Calculated properties

r2SCAN meta-GGA run on YCa2SbO6 (space group R-3) finished: static ε_r = 17.4
r2SCAN meta-GGA run on BeZnSe2 (space group Pna21), T/K = 600 finished: upper cut-off frequency enclosing 50% of the integrated spectral thermal conductivity κ(ω) for 100 nm grains = 62 cm^-1, upper cut-off frequency enclosing 90% of the integrated spectral thermal conductivity κ(ω) for 100 nm grains = 165 cm^-1
r2SCAN meta-GGA run on γ-BiB3O6 (space group P21/c), at 300 K finished: upper cut-off frequency enclosing 50% of the integrated spectral thermal conductivity κ(ω) for 100 nm grains = 183 cm^-1, upper cut-off frequency enclosing 90% of the integrated spectral thermal conductivity κ(ω) for 100 nm grains = 621 cm^-1
r2SCAN+rVV10 run on GeP2Se6 (space group R3), T/K = 600 finished: median v_g of heat-carrying phonons along the direction of lowest κ = 1.3 km s⁻¹, median heat-carrier lifetime in the least thermally conductive direction = 14 ps
HSE06+SOC run on CaCuScSeS2 (space group Cmcm), electrons finished: max. power factor/τ (T = 300 K) = 5.1 ×10¹⁰ W/(m K² s), max. power factor/τ (T = 600 K) = 15 ×10¹⁰ W/(m K² s), max. power factor/τ (T = 900 K) = 28 ×10¹⁰ W/(m K² s)
r2SCAN+rVV10 run on BN (space group P-6m2), T/K = 300 finished: phonon frequency below which 50% of the heat is carried = 253 cm^-1, phonon frequency below which 90% of the heat is carried = 706 cm^-1
r2SCAN meta-GGA run on low-temperature argyrodite Li6AsS5I finished: As–S nearest-neighbor distance = 2.17 Å, Li–S nearest-neighbor distance = 2.37 Å, Li–I nearest-neighbor distance = 2.96 Å
r2SCAN meta-GGA run on In2MgTe4 (space group I-4) finished: Kurtz–Perry effective second-harmonic generation coefficient d_KP = 59.6 pm/V, largest second-harmonic generation d coefficient for all-parallel polarisations = 81.5 pm/V, Miller's ratio = 0.214 pm/V